First-principles data

hydroxylated α-cristobalite SiO2(101) with 4.9 single silanols per nm², reaction O-SiH(NMe2)2* + OH → O-Si(NMe2)2(OH)* + H (ligand's substitution by a radical; following O-H* + SiH(NMe2)3 → O-SiH(NMe2)2* + HNMe2; the grafted Si is bonded to one O of the surface), 1.63 nm² cell; rev-vdW-DF2//r2SCAN+rVV10 (remark: not checked against measurements; the surface has already gained unpaired spins); pre-reaction adsorption energy, negative when bound -1.82 eV